Simulation summary

According to LDA, TiZrGeSi3 in C2, No. 5 has a minimum nearest-neighbour distance of 2.572 Å.
At the PBE level, PdNiGe2 in P21/m shows a minimum nearest-neighbour distance of 2.355 Å.
According to PBE, Pt3Au2Cu in C2/m has a minimum nearest-neighbour distance of 2.717 Å.
At the PBE level, AgYCaGe in C2/m, No. 12 shows a minimum nearest-neighbour distance of 2.704 Å.